[PW6B95-D3(BJ)//ωB97X-D3(BJ)] the product complex of the gas-phase ligand exchange Sb(N(CH3)2)3 + Zn(C2H5)2 → Sb(N(CH3)2)2(C2H5) + Zn(N(CH3)2)(C2H5), singlet (remark: not checked against measurements): ΔH_298 with respect to the isolated reactants = -85.2 kJ/mol
[PW6B95-D3(BJ)//ωB97X-D3(BJ)] exit-channel complex of the protolysis AlH₂F(g) + H₂(g) → AlH₃(g) + HF(g), 2S+1 = 1 (remark: not checked against measurements): ΔH_298 with respect to the isolated reactants = 141.0 kJ/mol
[PW6B95-D3(BJ)//ωB97X-D3(BJ)] product complex of the gas-phase silylation Ni(Me-amd)2 + Si2H6 → Ni(Me-amd)(SiH3) + SiH3N(C(CH3)(NCH3))(CH3), singlet; Me-amd: N,N'-dimethylacetamidinate (remark: not checked against measurements): ΔH_298 with respect to the isolated reactants = -71.3 kJ/mol
[ωB97M-V//ωB97X-D3(BJ)] product complex of the gas-phase protolysis Ir(EtCp)(CO)2 + HCl → IrCl(CO)2 + EtCpH, singlet; EtCpH: 1-ethylcyclopentadiene (remark: not checked against measurements): ΔH_298 with respect to the isolated reactants = -27.4 kJ/mol
[r2SCAN-D4//ωB97X-D3(BJ)] product complex of the gas-phase ligand exchange Al(CH3)2Cl + Al(N(CH3)2)3 → Al(N(CH3)2)(CH3)2 + Al(N(CH3)2)2Cl, 2S+1 = 1 (remark: not checked against measurements): ΔH_298 with respect to the isolated reactants = -242.9 kJ/mol
[PW6B95-D3(BJ)//ωB97X-D3(BJ) (ωB97X-V for some structures)] complex of CoH(PF₃)₄ with atomic hydrogen that precedes the gas-phase abstraction yielding Co(PF₃)₄ and H₂, in the doublet electronic state (remark: not checked against measurements): ΔH_298 with respect to the isolated reactants = -85.1 kJ/mol
[ωB97M-V//ωB97X-D3(BJ)] pre-reactive complex in the gas-phase reaction of Al(CH₃)₂Cl with HN(CH₃)₂ forming Al(N(CH₃)₂)(CH₃)Cl and CH₄, 2S+1 = 1 (remark: not checked against measurements): ΔH_298 with respect to the isolated reactants = -134.7 kJ/mol
[r2SCAN-D4//ωB97X-D3(BJ)] the reactant complex of the gas-phase addition Mo((CH3)3CN)2(N(CH3)2)2 + CH3OH → Mo((CH3)3CNH)((CH3)3CN)(N(CH3)2)2(CH3O), singlet (remark: not checked against measurements): ΔH_298 with respect to the isolated reactants = -29.1 kJ/mol
[ωB97M-V//ωB97X-D3(BJ)] post-reaction adduct of the vapor-phase protonolysis Ta(N(CH₃)₂)5 + CH₃OH → Ta(N(CH₃)₂)4(CH₃O) + HN(CH₃)₂, 2S+1 = 1 (remark: not checked against measurements): ΔH_298 with respect to the isolated reactants = -120.5 kJ/mol
[PBE0-D3(BJ)//ωB97X-D3(BJ)] reactant complex of the gas-phase abstraction Al(CH3CH(CH3)O)(CH3)2 + O → Al(CH3CH(CH2)O)(CH3)2 + OH, triplet spin state (remark: not checked against measurements): ΔH_298 with respect to the isolated reactants = -152.7 kJ/mol
[PW6B95-D3(BJ)//ωB97X-D3(BJ)] entrance-channel complex of gas-phase protonolysis, Sn(N(CH₃)₂)4 + CH₃OH → Sn(N(CH₃)₂)3(CH₃O) + HN(CH₃)₂, 2S+1 = 1 (remark: not checked against measurements): ΔH_298 with respect to the isolated reactants = -27.3 kJ/mol
[PBE0-D3(BJ)//ωB97X-D3(BJ)] the reactant complex of the gas-phase protolysis In(CH3O)(CH3)2 + CH3OH → In(CH3O)2(CH3) + CH4, singlet (remark: not checked against measurements): ΔH_298 with respect to the isolated reactants = -64.5 kJ/mol
[PBE0-D3(BJ)//ωB97X-D3(BJ)] an intermediate of the gas-phase ligand exchange Ti(CH3)2Cp2 + AlCl3 → Ti(CH3)2CpCl + AlCpCl2, singlet, with both the old and the new bonds (remark: not checked against measurements): ΔH_298 with respect to the isolated reactants = -21.4 kJ/mol
[PW6B95-D3(BJ)//ωB97X-D3(BJ)] exit-channel complex of the protolysis PtF₆(g) + N₂H₄(g) → Pt(NH₂NH)F₅(g) + HF(g), triplet spin state (remark: not checked against measurements; strong spin-orbit coupling is left out): ΔH_298 with respect to the isolated reactants = -370.0 kJ/mol
[PW6B95-D3(BJ)//ωB97X-D3(BJ)] the reactant complex of the gas-phase protolysis Al(CH3)ClF + HF → AlClF2 + CH4, singlet (remark: not checked against measurements): ΔH_298 with respect to the isolated reactants = -51.4 kJ/mol
[PBE0-D3(BJ)//ωB97X-D3(BJ)] the product complex of the gas-phase ligand exchange HfHI3 + SiH4 → HfH2I2 + SiH3I, singlet (remark: not checked against measurements): ΔH_298 with respect to the isolated reactants = 80.1 kJ/mol
[PW6B95-D3(BJ)//ωB97X-D3(BJ)] reactant complex of the gas-phase ligand exchange AlHF2 + AlH3 → AlH2F + AlH2F, 2S+1 = 1 (remark: not checked against measurements): ΔH_298 with respect to the isolated reactants = -125.6 kJ/mol
[PW6B95-D3(BJ)//ωB97X-D3(BJ)] the product complex of the gas-phase ligand exchange MoOCl3 + Al(C2H5)3 → MoO(C2H5)Cl2 + Al(C2H5)2Cl, doublet (remark: not checked against measurements): ΔH_298 with respect to the isolated reactants = -204.0 kJ/mol
[PW6B95-D3(BJ)//ωB97X-D3(BJ)] product complex of the gas-phase protolysis Cu(iPr-amd) + H2O2 → Cu(OOH) + HiPr-amd, singlet; HiPr-amd: N,N'-diisopropylacetamidine, iPr-amd: N,N'-diisopropylacetamidinate (remark: not checked against measurements): ΔH_298 with respect to the isolated reactants = -158.6 kJ/mol
[r2SCAN-D4//ωB97X-D3(BJ)] reactant complex of the gas-phase silylation Cu(iPr-amd) + SiHCl3 → Cu(SiCl3) + HiPr-amd, singlet; HiPr-amd: N,N'-diisopropylacetamidine, iPr-amd: N,N'-diisopropylacetamidinate (remark: not checked against measurements): ΔH_298 with respect to the isolated reactants = -129.8 kJ/mol
[PW6B95-D3(BJ)//ωB97X-D3(BJ)] exit-channel complex of the protolysis NbH₂F₃(g) + H₂(g) → NbH₃F₂(g) + HF(g), 2S+1 = 1 (remark: not checked against measurements): ΔH_298 with respect to the isolated reactants = 91.5 kJ/mol
[PW6B95-D3(BJ)//ωB97X-D3(BJ)] the product complex of the gas-phase reaction Mo(N(CH3)2)4 + Si(OH)(NH2)3 → Mo(OSi(NH2)3)(N(CH3)2)3 + HN(CH3)2, singlet; second reactant: a molecular model of a silanol on nitride; surface modeled: silicon nitride (remark: not checked against measurements; spin-contaminated): ΔH_298 with respect to the isolated reactants = -80.3 kJ/mol
[PBE0-D3(BJ)//ωB97X-D3(BJ)] WH(O)F₃···GeH₃F product complex formed by gas-phase ligand exchange between WOF₄ and GeH₄, 2S+1 = 1 (remark: not checked against measurements): ΔH_298 with respect to the isolated reactants = 39.4 kJ/mol
[PBE0-D3(BJ)//ωB97X-D3(BJ)] entrance-channel complex for gas-phase formation of Cu(SiF₂I) from CuI and SiF₂ by insertion, 2S+1 = 1 (remark: not checked against measurements): ΔH_298 with respect to the isolated reactants = -135.7 kJ/mol
[ωB97M-V//ωB97X-D3(BJ)] the reactant complex of the gas-phase ligand exchange RhCl(CO)2 + Ga(CH3)3 → Rh(CH3)(CO)2 + Ga(CH3)2Cl, singlet (remark: not checked against measurements): ΔH_298 with respect to the isolated reactants = -116.9 kJ/mol
[r2SCAN-D4//ωB97X-D3(BJ)] product complex of the gas-phase ligand exchange Ni(dmap)2 + Si2H6 → NiH(dmap) + CH3N(CH3)CH2CH(CH3)OSiH2SiH3, singlet; dmap: 1-dimethylamino-2-propoxide (remark: not checked against measurements): ΔH_298 with respect to the isolated reactants = -16.2 kJ/mol
[PW6B95-D3(BJ)//ωB97X-D3(BJ)] intermediate of the gas-phase ligand exchange Co(Me-amd)2 + BH3 → CoH(Me-amd) + BH2N(C(CH3)(NCH3))(CH3), quartet, with both the old and the new bonds; Me-amd: N,N'-dimethylacetamidinate (remark: not checked against measurements): ΔH_298 with respect to the isolated reactants = -234.1 kJ/mol
[PW6B95-D3(BJ)//ωB97X-D3(BJ)] gas-phase adduct of InF₃ with SiHCl₃ preceding the silylation step that forms In(SiCl₃)F₂ and HF, 2S+1 = 1 (remark: not checked against measurements): ΔH_298 with respect to the isolated reactants = -46.8 kJ/mol
[PBE0-D3(BJ)//ωB97X-D3(BJ)] entrance-channel complex for gas-phase formation of Y(SiClF₂)Cl₂ from YCl₃ and SiF₂ by insertion, 2S+1 = 1 (remark: not checked against measurements): ΔH_298 with respect to the isolated reactants = -113.1 kJ/mol
[r2SCAN-D4//ωB97X-D3(BJ)] pre-reactive complex for the protonolysis reaction Rh(NH₂)₂F₄ + NH₃ → Rh(NH₂)₃F₃ + HF in the gas phase, quartet electronic state (remark: not checked against measurements): ΔH_298 with respect to the isolated reactants = -5.4 kJ/mol
[PBE0-D3(BJ)//ωB97X-D3(BJ)] RhBrCl₂···BBr₂Cl product complex formed by gas-phase ligand exchange between RhCl₃ and BBr₃, 2S+1 = 1 (remark: not checked against measurements; a ground state's spin is unsure): ΔH_298 with respect to the isolated reactants = -124.2 kJ/mol
[r2SCAN-D4//ωB97X-D3(BJ)] pre-reaction complex of the gas-phase ligand exchange Sc(C₂H₅)₂Br + Zn(C₂H₅)₂ → Sc(C₂H₅)₃ + Zn(C₂H₅)Br, 2S+1 = 1 (remark: not checked against measurements): ΔH_298 with respect to the isolated reactants = -108.8 kJ/mol